First-principles data

r²SCAN gives ScC3O6H3 (space group R3m) a lowest optical phonon at the zone centre (negative if imaginary) of 135.8 cm⁻¹, a mean electronic relative permittivity of 3.385, a long-wavelength refractive index (mean over directions) of 1.840 and a birefringence (extraordinary less ordinary index) of -0.044.